DFT results

tetragonal intermetallic ScPd3Al2 [No. 123] / r2SCAN / permittivity at 633 nm (ε1) -7.8 / permittivity at 633 nm (ε2) 8.0
monoclinic molybdenum aluminum silicide Mo2Al8Si [No. 12] / r2SCAN / permittivity at 633 nm (ε1) 15 / permittivity at 633 nm (ε2) 21
PdAsSe4 [P2/m] / r2SCAN+rVV10 / permittivity at 633 nm (ε1) 13 / permittivity at 633 nm (ε2) 18
cubic niobium germanide NbGe [No. 198] / r2SCAN / permittivity at 633 nm (ε1) 4.2 / permittivity at 633 nm (ε2) 22